Within r2SCAN with HSE06 band edges, the Au5Sn/diamond(100) contact (remark: this method failed its lab check) is found to have an electron barrier of 4.64 eV and a hole barrier of 0.66 eV.
a Fe(100) [Im-3m] contact on HoNiSb(100) [F-43m] was studied in r2SCAN+rVV10 with HSE06 band edges (remark: this method failed a lab check: a barrier's change between two metals on one substrate; 4f levels left out), where its electron barrier equals 0.16 eV and its hole barrier equals 0.26 eV.